Computed values

| crystal | symmetry | system | method | result |
|---|---|---|---|---|
| cubic AgAlCuMn | F-43m, #216 | - | MACE-MPA-0 (machine-learned potential) | E_f -0.01 eV per atom |
| Li5CoSeO2 | P4/mmm | - | r²SCAN | net spin moment 0.22 μ_B/atom |
| orthorhombic Fe4Ni2PdPt | Cmmm, #65 | 10 GPa | GGA-PBEsol | average DOS within approximately ±0.2 eV of the Fermi level 0.599 states/eV per atom; electron spin polarization in an energy window around E_F -36.95 %; maximum spin magnetic moment on a single atom 2.638 μB; spin-orbit-induced magnetic anisotropy energy (positive for an easy axis) -0.069 meV atom⁻¹; uniaxial magnetocrystalline anisotropy constant K_u (positive for easy axis) -0.958 MJ/m³; orbital moment of the most magnetic element 0.048 μB |
| cubic Cl6K2Sn | Fm-3m, #225 | +2% equibiaxial strain in (001), other strain components zero | GGA-PBEsol | elastic strain energy 0.913 meV atom⁻¹; mean in-plane stress σ_∥ (positive = tensile) 0.588 GPa |
| monoclinic C10H16N2O3Se4 | C2/c, #15 | - | rVV10 | E_f -0.14 eV per atom |
| rhombohedral BiCsNaTl | R3m, #160 | - | r²SCAN | density 5.716 g/cc; ⟨d_NN⟩ 3.355 Å; a-axis length 5.306 Å; unit-cell parameter c 20.35 Å; mean distance between the sodium site and the 6 closest atoms 3.269 Å |
| trigonal As4HgMg4Zn | P3m1, #156 | -1.5% axial strain in the [0001] direction | HSEsol | calculated minimum direct band gap 0.772 eV; median optical transition energy 3.773 eV |
| TiMo2SnS8 | P2/m | at 4 GPa | r2SCAN+rVV10 | a-axis length 5.855 Å; cell parameter along the b axis 3.357 Å; unit-cell parameter c 11.03 Å; density 4.710 g/cc; ⟨d_NN⟩ 2.424 Å; mean distance between the titanium site and the 6 closest atoms 2.405 Å |